DFT results

rigid-ion Morse (force field) predicts that Al2GeSiO7 (space group Cm) has an atomic volume of 10.3 A^3/atom.

SevenNet-l3i5 (machine-learned potential) predicts that PtNiSi2 (space group P4mm) (remark: doubtful: it relaxed to a cell whose proportions differ from the given one's by over 8%) has an atomic volume of 13.0 A^3/atom.